- MgMnSc2O6 in R-3: r2SCAN+U Mn–O nearest-neighbor distance 1.90 Å, Sc–O nearest-neighbor distance 2.05 Å, Mg–O nearest-neighbor distance 2.07 Å
- C9H17B10NO in P-1, triclinic: r2SCAN+rVV10 shifted to the HSE06 gap E_onset (direct absorption, α = 1/μm) 4.62 eV, calculated absorption threshold measured from the band-gap energy 0.00 eV, E_onset (direct absorption, α = 10/μm) 4.65 eV, optical absorption coefficient for vertical transitions at a wavelength of 589 nm 0.00 per μm, theoretical maximum power conversion efficiency of a 0.5 μm thick solar cell from direct absorption 0.0 %
- K2CePa2Se6 in C2/m: r2SCAN+rVV10 saturation magnetization 0.13 T, P(E_F) 100 %
- Mg2Rh3Sn in Cmmm, orthorhombic: r2SCAN meta-GGA stiffness matrix element C11 265 GPa, stiffness matrix element C12 77.0 GPa, stiffness matrix element C13 102 GPa, stiffness matrix element C22 258 GPa, stiffness matrix element C23 103 GPa, stiffness matrix element C33 247 GPa